DFT results

Calculations on Br incorporated on the S sublattice (BrS) (site 3 of 7) in TaMo3S7Se (space group P3m1) (1 out of 28) with v2-sregTM yield a N(E) within ~0.4 eV of E_F of 0.129 states/eV per atom. With LDA, we obtain for Fe3Pt5 (space group C2/c) a N(E) within ~0.4 eV of E_F of 0.880 states/eV per atom, a spin polarization P close to the Fermi level of -41.00 % and a maximum atom-resolved spin moment of 3.048 μ_B. Calculations on Fe incorporated on the Cu sublattice (FeCu) in MgCu4In (space group F-43m) (1 out of 16) with PBEsol yield a N(E) within ~0.4 eV of E_F of 0.469 states/eV per atom, a spin polarization P close to the Fermi level of -11.96 %, a net spin magnetisation per cell of 2.387 μ_B and a maximum atom-resolved spin moment of 2.488 μ_B. Calculations on a neutral Fe antisite on the In site (FeIn) in FeIn2O4 (space group I4_1/amd) (periodic cell with 28 atoms) with LDA+U yield a N(E) within ~0.4 eV of E_F of 0.210 states/eV per atom, a spin polarization P close to the Fermi level of -99.01 %, a net spin magnetisation per cell of 21.01 μ_B and a maximum atom-resolved spin moment of 3.967 μ_B. Calculations on Zr4HfWPd2Si8 (space group Cm) with PBEsol (remark: doubtful: the cells may differ in a second way, such as a distortion that only some of them made, so their differences needn't come from the stated change) yield a N(E) within ~0.4 eV of E_F of 0.463 states/eV per atom and an enthalpy of mixing ΔH_mix from the Pm end members Zr2HfPdSi4 and Zr2WPdSi4 of 24.65 meV per atom. With r2SCAN+rVV10, we obtain for a neutral Mo vacancy (Vac_Mo) (site 2 of 2) in Mo2V2S7Se (space group P3m1) (periodic cell with 36 atoms) a N(E) within ~0.4 eV of E_F of 0.199 states/eV per atom, a spin polarization P close to the Fermi level of -42.09 %, a net spin magnetisation per cell of 5.795 μ_B and a maximum atom-resolved spin moment of 0.956 μ_B. Calculations on Pt incorporated on the Rh sublattice (PtRh) (site 1 of 3) in Ru4Rh3Co5 (space group P3m1) (8.33% Pt doping) with r2SCAN yield a N(E) within ~0.4 eV of E_F of 1.037 states/eV per atom, a spin polarization P close to the Fermi level of -10.43 %, a net spin magnetisation per cell of 42.1 μ_B and a maximum atom-resolved spin moment of 2.087 μ_B. Calculations on a neutral Hf vacancy (VHf) (11-fold site) in Hf6GaBi2 (space group P-62m) (periodic cell with 27 atoms) with r2SCAN yield a N(E) within ~0.4 eV of E_F of 0.493 states/eV per atom.